S on Al's site at the coherent twin boundary on (111) in Al (Fm-3m) was studied in r²SCAN (VASP) (remark: not checked against measurements; a lower structure may be missing), where its segregation energy at the site closest to the fault plane (negative = bound) equals -0.236 eV.
An ordered alloy with Nb substituting for 1 of 16 W atoms in W (Im-3m) (W15Nb cell in Pm-3m, no net charge, uniaxial-stress tension in [100], other stress components zero) was studied in r2SCAN, where its stored elastic energy at 15% elongation equals 311.8 meV per atom, its stored elastic energy at 17.5% elongation equals 385.6 meV per atom, its stored elastic energy at 18.8% elongation equals 421.8 meV per atom and its stored elastic energy at 20% elongation equals 457.0 meV per atom.
The O atom (of those within 4 Å) whose 1s level changes most at an O vacancy (charge 0) in low-density non-crystalline InGaZnO4 (mass density 4.75 g/cm³) was studied in r²SCAN with a full core hole (remark: such values missed their lab check; a learned potential made the glass; some sites aren't minima in HSE06; some sites include a lasting rearrangement of the glass), where its ⟨E_onset⟩ of the O K edge (mean of 32 sites, σ_abs = 0.25 Mb, broadening 1 eV, aligned to exp. ZnO peak) equals 531.38 eV, its 32-site minimum of the O K-shell photoabsorption threshold E_th (0.25 Mb crossing, 1 eV smearing, calibrated to the experimental ZnO peak position) equals 530.36 eV, its maximum O K-edge absorption onset over 32 sites (cross-section threshold 0.25 Mb, 1 eV broadening, calibrated to the measured ZnO peak) equals 532.58 eV, its 1σ dispersion in the onset position of the oxygen K absorption edge over 32 sites equals 0.49 eV, its average O K-edge NEXAFS onset energy (5 sites each bonded to 2 In and 1 Ga, 0.25 Mb cross-section criterion, 1 eV broadening, aligned using the experimental ZnO peak) equals 531.56 eV and its average O K-edge NEXAFS onset energy (5 sites each bonded to 2 In and 1 Zn, 0.25 Mb cross-section criterion, 1 eV broadening, aligned using the experimental ZnO peak) equals 530.97 eV.
A gain peak (mostly the bend of OH bonded to Hf and Si) in the infrared difference spectrum (after less before, reacting groups only, field normal to the surface, 20 cm-1 line width) of the step O-H* + Hf(NMe2)4 → O-Hf(NMe2)3* + HNMe2 on OH-terminated 4H-SiC(0001) (one OH per surface Si atom) (in-plane cell area of 1.0 nm²) was studied in r²SCAN+rVV10 (remark: an idealized termination; the product may have lower forms), where its harmonic wavenumber equals 1144 cm^-1.
the aqueous cleavage of the Ge-Ge bond of Ge(OGeH3)3-GeH3 (a cluster model of germanium under its native oxide) by HF (3 further explicit waters, etchant at 1 mol/L, associative path) was studied in PBE0-D3(BJ)/SMD//B3LYP-D4 (remark: this method missed its lab check), where its G(reactant complex) − G(separated reactants) at 25 °C equals 13.7 kJ/mol, its ΔG‡(TS1) relative to separated reactants (Ge–F formation + 2 H transfers, 25 °C) equals 48.8 kJ/mol, its Gibbs free energy at 25 °C of adduct intermediate Int1 referenced to the infinitely separated reactants equals 51.1 kJ/mol, its Gibbs energy change from the separated reactants to transition state 2 (Ge–Ge bond scission) at 25 °C equals 157.5 kJ/mol, its G(INT2) − G(separated reactants) at 25 °C (bond broken, new group on the center) equals 139.3 kJ/mol and its G(TS3, 2 H transfers) − ΣG(isolated reactants) at 25 °C equals 140.0 kJ/mol.
Within r²SCAN ΔSCF on r²SCAN+rVV10 geometries, a surface C atom (bonded to 3 C, and to O of the adsorbate; level with the adsorbate-free surface's top heavy atom) beside reacted atomic O (turned into OH (with H from the slab, on C)) on diamond(111) face saturated with one H per topmost C atom (adsorbed at a surface density of 1.14 × 10¹⁴ per cm²) (remark: other products may be lower) is found to have a C 1s binding energy (referenced to the vacuum level of the adsorbate-free surface, calibrated to one measured line) of 289.78 eV, a C 1s BE shift from the substrate signal of 1.58 eV, a C 1s BE shift from the substrate line (initial-state part only) of 1.28 eV and a final-state contribution to the C 1s core-level shift relative to the substrate peak of 0.30 eV.
Within r2SCAN, (100) cleavage with Ca replacing Cu atoms at the fracture plane in cubic Cu (Fm-3m) (Ca coverage 3.92 atoms nm⁻² or 1 per 4 primitive 1×1 cells, no net cell charge, cleavage through a 1.79 Å interlayer gap, Ca on the relaxed free surface after separation) is found to have a workfunction (of the face with Ca) of 2.37 eV.
Within HSE06 on r²SCAN geometries, an O atom (bonded to 2 In, 1 Ga and 1 Zn; 2.78 Å from the defect) at an O vacancy holding one H (charge +1; as H on metal; the missing O was bonded to 1 In, 1 Ga and 1 Zn; nearest metals Zn at 1.9 Å, In at 2.2 Å, In at 3.0 Å, Zn at 3.1 Å and Zn at 3.1 Å) in amorphous InGaZnO_x (In/Ga/Zn molar ratio 2/1/3) (remark: such values missed their lab check; a learned potential made the glass; includes a lasting rearrangement of the glass; the sign means little, as η is near 1) is found to have an oxygen-17 quadrupolar coupling C_Q of 1.80 MHz.